At the TASK level, YAl2CNO in R-3m, rhombohedral shows a conduction-band effective mass of 0.37 m_0. According to MS2, AlInYLa in F-43m (same cell size and shape as LaYInZn) has a N(E) within ~0.2 eV of E<sub>F</sub> of 0.421 states/eV per atom and an average Fermi velocity of 4.843 10⁵ m/s. At the HSE06 level, TaB in Cmcm (+1.6% biaxial strain in the (001) plane) shows a N(E) within ~0.2 eV of E<sub>F</sub> of 0.195 states/eV per atom, an average Fermi velocity of 7.083 10⁵ m/s, an elastic strain energy of 10.86 meV per atom and an average in-plane stress (tensile positive) of 9.447 GPa. At the PBEsol level, TiSr<sub>6</sub>O<sub>8</sub> in Fm-3m (remark: without LO-TO splitting) shows a maximum zone-center phonon frequency (no LO-TO splitting) of 537 1/cm.